Compound & Case & Theory & Remark & Isotropic ⁶⁷Zn hyperfine coupling constant [MHz] & Principal ⁶⁷Zn hyperfine coupling constant of smallest magnitude [MHz] & Intermediate-magnitude principal value of the ⁶⁷Zn hyperfine tensor [MHz] & ⁶⁷Zn hyperfine tensor eigenvalue of greatest magnitude [MHz] \\
\hline
low-density amorphous InGaZnO$_{4}$ (5.24 g/cm³) & Zn atom (neighbours O at 1.96, 1.96 and 2.08 Å; nearest metal Zn at 2.89 Å; 1.95 Å from the defect) at an O vacancy holding one H (charge 0; as H on metal; the missing O was bonded to 1 Ga and 2 Zn; nearest metals Ga at 1.8 Å, Zn at 1.9 Å, Zn at 2.1 Å, Zn at 2.8 Å and Zn at 3.8 Å) & r2SCAN meta-GGA & not checked against measurements; a learned potential made the glass; it may ionize in a larger cell; the isotropic part lacks core polarization; this form is never the stable one in HSE06 & 257 & 249 & 251 & 272 \\
amorphous In-Ga-Zn-O (In:Ga:Zn = 1:3:6) & Zn atom (neighbours O at 1.96, 2.00, 2.12 and 2.16 Å; H at 1.72 Å; nearest metal Zn at 3.16 Å; 1.72 Å from the defect) at interstitial H (charge 0; as H on metal; nearest metals Zn at 1.7 Å, Zn at 1.7 Å, Ga at 2.5 Å, Zn at 2.9 Å and In at 3.4 Å) & LAK on r2SCAN geometries & a learned potential made the glass; the structure isn't a minimum in HSE06; the isotropic part lacks core polarization; this form is never the stable one in HSE06 & -12.6 & 5.0 & -16.3 & -26.5 \\
amorphous indium zinc oxide with an atomic In:Zn ratio of 1:5 & Zn atom (neighbours O at 1.95, 1.95, 1.97 and 2.00 Å; nearest metal Zn at 2.77 Å; 2.76 Å from the defect) at interstitial H (charge 0; as H on metal; nearest metals Zn at 1.7 Å, Zn at 1.7 Å, Zn at 2.6 Å, Zn at 2.8 Å and Zn at 2.9 Å) & LAK on r2SCAN geometries & a learned potential made the glass; the isotropic part lacks core polarization; this form is never the stable one in HSE06 & -6.9 & -6.6 & -7.0 & -7.3 \\
amorphous In-Ga-Zn oxide (In:Ga:Zn = 1:1:2) & Zn atom (neighbours O at 1.91, 1.93 and 1.98 Å; H at 1.80 Å; nearest metal Zn at 2.67 Å; 1.8 Å from the defect) at interstitial H (charge 0; as H on metal; nearest metals Zn at 1.8 Å, Zn at 1.8 Å, Ga at 2.5 Å, Zn at 2.9 Å and Zn at 3.0 Å) & HSE06 on r2SCAN geometries & a learned potential made the glass; the structure isn't a minimum in HSE06; the isotropic part lacks core polarization; this form is never the stable one in HSE06 & -46.3 & -30.0 & -49.0 & -59.7 \\
amorphous indium zinc oxide with an atomic In:Zn ratio of 1:3 & Zn atom (neighbours O at 1.93, 2.01, 2.03 and 2.07 Å; H at 2.02 Å; nearest metal Zn at 2.86 Å; 2.02 Å from the defect) at interstitial H (charge 0; as H on metal; nearest metals Zn at 1.7 Å, Zn at 2.0 Å, Zn at 2.0 Å, Zn at 2.7 Å and Zn at 3.1 Å) & r2SCAN meta-GGA & a learned potential made the glass; the structure isn't a minimum in HSE06; the isotropic part lacks core polarization; this form is never the stable one in HSE06 & -22.8 & -18.6 & -23.5 & -26.5 \\
amorphous gallium zinc oxide with an atomic Ga:Zn ratio of 1:1 & Zn atom (neighbours O at 1.95, 1.97, 2.00 and 2.04 Å; nearest metal Ga at 2.97 Å; 2.4 Å from the defect) at an O vacancy holding one H (charge 0; as H on metal; the missing O was bonded to 2 Ga and 1 Zn; nearest metals Zn at 1.8 Å, Ga at 1.9 Å, Zn at 2.5 Å, Ga at 2.8 Å and Ga at 3.3 Å) & HSE06 on r2SCAN geometries & not checked against measurements; a learned potential made the glass; the isotropic part lacks core polarization; this form is never the stable one in HSE06 & 11.2 & 10.6 & 10.8 & 12.3 \\
amorphous gallium zinc oxide with an atomic Ga:Zn ratio of 1:5 & Zn atom (neighbours O at 1.90, 1.93, 2.01 and 2.11 Å; nearest metal Zn at 2.87 Å; 5.01 Å from the defect) at an O vacancy (charge +1; the missing O was bonded to 1 Ga and 3 Zn; nearest metals Ga at 1.8 Å, Zn at 2.3 Å, Zn at 2.3 Å, Zn at 2.4 Å and Zn at 3.5 Å) & r2SCAN meta-GGA & not checked against measurements; a learned potential made the glass; the isotropic part lacks core polarization; this form is never the stable one in HSE06 & 13.3 & 12.3 & 12.6 & 15.0 \\
amorphous gallium zinc oxide with an atomic Ga:Zn ratio of 1:2 & Zn atom (neighbours O at 1.95, 2.01, 2.06, 2.09 and 2.30 Å; nearest metal Zn at 2.81 Å; 7.2 Å from the defect) at an O vacancy holding one H (charge 0; as H on metal; the missing O was bonded to 4 Zn; nearest metals Zn at 1.7 Å, Zn at 2.0 Å, Zn at 2.3 Å, Zn at 2.7 Å and Zn at 3.2 Å) & r2SCAN meta-GGA & not checked against measurements; a learned potential made the glass; it may ionize in a larger cell; the isotropic part lacks core polarization; this form is never the stable one in HSE06 & 14.8 & 14.2 & 14.4 & 15.9 \\
amorphous In-Ga-Zn oxide (In:Ga:Zn = 2:1:2) & Zn atom (neighbours O at 1.91, 1.95, 2.03 and 2.03 Å; H at 1.78 Å; nearest metal In at 2.91 Å; 1.78 Å from the defect) at an O vacancy holding two H (charge +1; as two H on metals; the missing O was bonded to 3 In and 1 Zn; nearest metals In at 2.0 Å, Zn at 2.1 Å, In at 2.3 Å, In at 2.5 Å and Zn at 3.6 Å) & r2SCAN meta-GGA & a learned potential made the glass; the structure isn't a minimum in HSE06; the isotropic part lacks core polarization; this form is never the stable one in HSE06 & -54.9 & -36.5 & -59.5 & -68.7 \\
amorphous In-Ga-Zn oxide (In:Ga:Zn = 1:1:4) & Zn atom (neighbours O at 1.92, 1.95 and 1.96 Å; nearest metal Ga at 2.70 Å; 1.92 Å from the defect) at an O vacancy (charge +1; the missing O was bonded to 1 In and 2 Zn; nearest metals Zn at 1.8 Å, In at 1.9 Å, Zn at 1.9 Å, Zn at 2.9 Å and In at 3.0 Å) & HSE06 on r2SCAN geometries & not checked against measurements; a learned potential made the glass; the isotropic part lacks core polarization; this form is never the stable one in HSE06 & 45.6 & 37.2 & 40.5 & 59.1 \\
amorphous In-Ga-Zn-O (In:Ga:Zn = 4:2:3) & Zn atom (neighbours O at 1.90, 1.91, 2.07 and 2.42 Å; nearest metal Zn at 2.85 Å; 2.22 Å from the defect) at an O vacancy (charge +1; the missing O was bonded to 1 In, 1 Ga and 2 Zn; nearest metals Ga at 1.9 Å, Zn at 2.2 Å, Zn at 2.2 Å, In at 2.9 Å and Ga at 3.2 Å) & LAK on r2SCAN geometries & not checked against measurements; a learned potential made the glass; the isotropic part lacks core polarization; this form is never the stable one in HSE06 & 34.3 & 28.9 & 30.0 & 44.1 \\
amorphous gallium zinc oxide with an atomic Ga:Zn ratio of 2:1 & Zn atom (neighbours O at 1.92, 1.95 and 2.01 Å; nearest metal Ga at 2.85 Å; 1.58 Å from the defect) at an O vacancy (charge +1; the missing O was bonded to 2 Ga and 1 Zn; nearest metals Zn at 1.6 Å, Ga at 1.7 Å, Ga at 3.1 Å, Ga at 3.3 Å and Ga at 3.3 Å) & r2SCAN meta-GGA & not checked against measurements; a learned potential made the glass; the isotropic part lacks core polarization; this form is never the stable one in HSE06 & 306 & 294 & 296 & 328 \\
amorphous In-Ga-Zn-O (In:Ga:Zn = 1:2:1) & Zn atom (neighbours O at 1.93, 1.98, 2.02 and 2.04 Å; nearest metal Ga at 2.82 Å; 3.84 Å from the defect) at an O vacancy (charge +1; the missing O was bonded to 1 In and 2 Ga; nearest metals Ga at 1.6 Å, Ga at 2.8 Å, In at 2.8 Å, In at 2.9 Å and Zn at 3.2 Å) & HSE06 on r2SCAN geometries & not checked against measurements; a learned potential made the glass; the isotropic part lacks core polarization; this form is never the stable one in HSE06 & 12.6 & 12.2 & 12.7 & 12.9 \\
amorphous In-Ga-Zn-O (In:Ga:Zn = 5:1:6) & Zn atom (neighbours O at 1.93, 1.96, 2.02 and 2.07 Å; nearest metal In at 2.86 Å; 4.72 Å from the defect) at an O vacancy holding one H (charge 0; as H on metal; the missing O was bonded to 2 In and 2 Zn; nearest metals In at 1.8 Å, In at 2.0 Å, In at 2.5 Å, Zn at 2.5 Å and Zn at 2.8 Å) & HSE06 on r2SCAN geometries & not checked against measurements; a learned potential made the glass; it may ionize in a larger cell; the isotropic part lacks core polarization; this form is never the stable one in HSE06 & 13.7 & 13.0 & 13.2 & 14.9 \\
amorphous In-Ga-Zn-O (In:Ga:Zn = 2:1:1) & Zn atom (neighbours O at 1.93, 1.95, 2.01 and 2.17 Å; nearest metal In at 2.97 Å; 2.18 Å from the defect) at an O vacancy (charge +1; the missing O was bonded to 3 In and 1 Zn; nearest metals In at 2.1 Å, Zn at 2.2 Å, In at 2.3 Å, In at 2.5 Å and Ga at 3.3 Å) & r2SCAN meta-GGA & not checked against measurements; a learned potential made the glass; it may ionize in a larger cell; the isotropic part lacks core polarization; this form is never the stable one in HSE06 & 36.5 & 35.0 & 35.3 & 39.1 \\
amorphous In-Zn oxide (In:Zn = 1:2) & Zn atom (neighbours O at 1.91, 1.92 and 2.10 Å; nearest metal Zn at 2.78 Å; 1.91 Å from the defect) at an O vacancy (charge +1; the missing O was bonded to 1 In and 2 Zn; nearest metals Zn at 1.9 Å, Zn at 1.9 Å, In at 2.1 Å, Zn at 3.3 Å and Zn at 3.4 Å) & HSE06 on r2SCAN geometries & not checked against measurements; a learned potential made the glass; the isotropic part lacks core polarization; this form is never the stable one in HSE06 & 132 & 125 & 127 & 145 \\
amorphous In-Ga-Zn-O (In:Ga:Zn = 2:1:3) & Zn atom (neighbours O at 1.94, 1.95, 1.97 and 2.06 Å; nearest metal In at 3.06 Å; 2.56 Å from the defect) at an O vacancy holding one H (charge 0; as H on metal; the missing O was bonded to 2 In, 1 Ga and 1 Zn; nearest metals In at 1.7 Å, In at 1.8 Å, Ga at 2.5 Å, Zn at 2.6 Å and Zn at 3.2 Å) & r2SCAN meta-GGA & not checked against measurements; a learned potential made the glass; the isotropic part lacks core polarization; this form is never the stable one in HSE06 & -8.3 & -7.1 & -8.9 & -8.9 \\
amorphous In-Ga-Zn-O (In:Ga:Zn = 3:1:2) & Zn atom (neighbours O at 1.93, 1.99, 2.02 and 2.10 Å; H at 1.90 Å; nearest metal Zn at 2.89 Å; 1.9 Å from the defect) at interstitial H (charge 0; as H on metal; nearest metals Zn at 1.7 Å, Zn at 1.9 Å, In at 2.7 Å, Ga at 3.1 Å and In at 3.3 Å) & HSE06 on r2SCAN geometries & a learned potential made the glass; the structure isn't a minimum in HSE06; the isotropic part lacks core polarization; this form is never the stable one in HSE06 & -38.9 & -29.2 & -41.1 & -46.5 \\
amorphous In-Ga-Zn-O (In:Ga:Zn = 1:3:2) & Zn atom (neighbours O at 1.92, 1.94, 1.95 and 2.08 Å; nearest metal Zn at 2.80 Å; 2.45 Å from the defect) at interstitial H (charge 0; as H on metal; nearest metals Zn at 1.9 Å, Zn at 2.5 Å, Ga at 2.5 Å, Zn at 2.7 Å and Ga at 3.0 Å) & r2SCAN meta-GGA & a learned potential made the glass; the structure isn't a minimum in HSE06; the isotropic part lacks core polarization; this form is never the stable one in HSE06 & -10.5 & -9.6 & -10.8 & -11.0 \\
amorphous gallium zinc oxide with an atomic Ga:Zn ratio of 5:1 & Zn atom (neighbours O at 1.94, 1.94, 2.07 and 2.20 Å; nearest metal Ga at 3.12 Å; 2.19 Å from the defect) at an O vacancy (charge +1; the missing O was bonded to 3 Ga and 1 Zn; nearest metals Ga at 1.6 Å, Zn at 2.2 Å, Ga at 2.5 Å, Ga at 2.5 Å and Ga at 3.2 Å) & r2SCAN meta-GGA & not checked against measurements; a learned potential made the glass; the isotropic part lacks core polarization; this form is never the stable one in HSE06 & 7.1 & 5.2 & 6.5 & 9.8 \\
amorphous In-Ga-Zn-O (In:Ga:Zn = 3:1:1) & Zn atom (neighbours O at 1.93, 1.97, 2.03 and 2.08 Å; H at 1.72 Å; nearest metal In at 3.02 Å; 1.72 Å from the defect) at interstitial H (charge 0; as H on metal; nearest metals Zn at 1.7 Å, In at 1.9 Å, In at 3.4 Å, In at 3.5 Å and Zn at 3.6 Å) & LAK on r2SCAN geometries & a learned potential made the glass; the structure isn't a minimum in HSE06; the isotropic part lacks core polarization; this form is never the stable one in HSE06 & -58.9 & -37.9 & -61.9 & -76.7 \\